Calculated properties

1. Zr2AgCu3 in P3m1: SevenNet-0 (machine-learned potential) heat of formation 0.20 eV/atom